First-principles data

At the r2SCAN meta-GGA level, Mn₄NiIrAl₂ in P4̄m2 shows a mean Bader effective charge QB of Mn of 0.26 e, a mean Bader effective charge QB of Ni of -1.26 e, a mean Bader effective charge QB of Ir of -2.80 e and a mean Bader effective charge QB of Al of 1.50 e.

According to r²SCAN+rVV10, SbNS2Cl8 in P21/c has a mean Bader effective charge QB of Sb of 2.36 e, a mean Bader effective charge QB of N of -1.55 e, a mean Bader effective charge QB of S of 1.32 e and a mean Bader effective charge QB of Cl of -0.43 e.

At the r2SCAN meta-GGA level, Ba4SrAu2 in Ima2 shows a mean Bader effective charge QB of Ba of 0.80 e, a mean Bader effective charge QB of Sr of 0.41 e and a mean Bader effective charge QB of Au of -1.80 e.

According to r2SCAN meta-GGA, Ti4Ni15Zn in P4/mmm has a mean Bader effective charge QB of Ti of 1.45 e, a mean Bader effective charge QB of Ni of -0.41 e and a mean Bader effective charge QB of Zn of 0.31 e.

According to r²SCAN+rVV10, CuNiMnTe3 in P21/m has a mean Bader effective charge QB of Cu of 0.06 e, a mean Bader effective charge QB of Ni of 0.09 e, a mean Bader effective charge QB of Mn of 0.88 e and a mean Bader effective charge QB of Te of -0.34 e.

At the r²SCAN+rVV10 level, Ag₂SnTeSe₂ in Cmc2₁ shows a mean Bader effective charge QB of Ag of 0.29 e, a mean Bader effective charge QB of Sn of 1.06 e, a mean Bader effective charge QB of Te of -0.38 e and a mean Bader effective charge QB of Se of -0.63 e.

At the r2SCAN meta-GGA level, AcInIO6 in P312 shows a mean Bader effective charge QB of In of 1.98 e, a mean Bader effective charge QB of Ac of 2.42 e, a mean Bader effective charge QB of I of 2.98 e and a mean Bader effective charge QB of O of -1.23 e.

According to r2SCAN meta-GGA, La₂CoSi in P2₁/m has a mean Bader effective charge QB of La of 1.13 e, a mean Bader effective charge QB of Co of -1.06 e and a mean Bader effective charge QB of Si of -1.20 e.

According to r²SCAN+U, Cs₂Cu₂Si₈O₁₉ in P2₁/m has a mean Bader effective charge QB of Cs of 0.91 e, a mean Bader effective charge QB of Cu of 1.25 e, a mean Bader effective charge QB of Si of 3.34 e and a mean Bader effective charge QB of O of -1.64 e.

According to r²SCAN+U, Na2MnGeO4 in Pc has a mean Bader effective charge QB of Na of 0.87 e, a mean Bader effective charge QB of Mn of 1.47 e, a mean Bader effective charge QB of Ge of 2.41 e and a mean Bader effective charge QB of O of -1.41 e.

According to r2SCAN meta-GGA, Pt₂Si₃ in P6₃/mmc has a mean Bader effective charge QB of Pt of -1.77 e and a mean Bader effective charge QB of Si of 1.18 e.

According to r²SCAN+rVV10, Sr₂OIBr in C2/m has a mean Bader effective charge QB of Sr of 1.55 e, a mean Bader effective charge QB of O of -1.49 e, a mean Bader effective charge QB of I of -0.80 e and a mean Bader effective charge QB of Br of -0.81 e.

At the r²SCAN+rVV10 level, C₂H₁₂Cl₄N₄O₂OsS₂ in P4̄ shows a mean Bader effective charge QB of Cl of -0.57 e.

At the r2SCAN meta-GGA level, AcMgHgH in P4/nmm shows a mean Bader effective charge QB of Ac of 1.75 e, a mean Bader effective charge QB of Mg of 1.30 e, a mean Bader effective charge QB of Hg of -2.31 e and a mean Bader effective charge QB of H of -0.75 e.

At the r²SCAN+rVV10 level, Cu₂CdSnTe₃S in Cm shows a mean Bader effective charge QB of Cu of 0.31 e, a mean Bader effective charge QB of Cd of 0.65 e, a mean Bader effective charge QB of Sn of 0.93 e, a mean Bader effective charge QB of Te of -0.45 e and a mean Bader effective charge QB of S of -0.87 e.

According to r²SCAN+rVV10, Ho₂Sb₅ in P2₁/m has a mean Bader effective charge QB of Ho of 1.58 e and a mean Bader effective charge QB of Sb of -0.63 e.

According to r2SCAN meta-GGA, MgTiCuIn in P4mm has a mean Bader effective charge QB of Mg of 1.52 e, a mean Bader effective charge QB of Ti of 1.10 e, a mean Bader effective charge QB of Cu of -1.61 e and a mean Bader effective charge QB of In of -1.01 e.

At the r2SCAN meta-GGA level, Ca₂InVO₆ in P2₁/c shows a mean Bader effective charge QB of Ca of 1.60 e, a mean Bader effective charge QB of In of 1.96 e, a mean Bader effective charge QB of V of 2.40 e and a mean Bader effective charge QB of O of -1.26 e.

At the r2SCAN meta-GGA level, CaCuAgIn in F4̄3m shows a mean Bader effective charge QB of Ca of 1.34 e, a mean Bader effective charge QB of Cu of -0.53 e, a mean Bader effective charge QB of Ag of -0.66 e and a mean Bader effective charge QB of In of -0.15 e.

At the r²SCAN+rVV10 level, RuTa₃Se₈ in Imm2 shows a mean Bader effective charge QB of Ru of 0.36 e, a mean Bader effective charge QB of Ta of 1.65 e and a mean Bader effective charge QB of Se of -0.67 e.

At the r2SCAN meta-GGA level, Am4Se7S in P1 shows a mean Bader effective charge QB of Am of 1.61 e, a mean Bader effective charge QB of Se of -0.75 e and a mean Bader effective charge QB of S of -1.22 e.

At the r²SCAN+U level, Pu₂O(AsO₄)₂ in C222₁ shows a mean Bader effective charge QB of Pu of 2.63 e, a mean Bader effective charge QB of As of 2.88 e and a mean Bader effective charge QB of O of -1.22 e.

According to r2SCAN meta-GGA, Y₃RhPt₂Al₂Sn in Amm2 has a mean Bader effective charge QB of Y of 1.72 e, a mean Bader effective charge QB of Rh of -2.64 e, a mean Bader effective charge QB of Pt of -2.32 e, a mean Bader effective charge QB of Al of 1.20 e and a mean Bader effective charge QB of Sn of -0.29 e.

According to r²SCAN+rVV10, RbTlGa₂Cl₈ in R3̄ has a mean Bader effective charge QB of Rb of 0.90 e, a mean Bader effective charge QB of Tl of 0.81 e, a mean Bader effective charge QB of Ga of 1.65 e and a mean Bader effective charge QB of Cl of -0.63 e.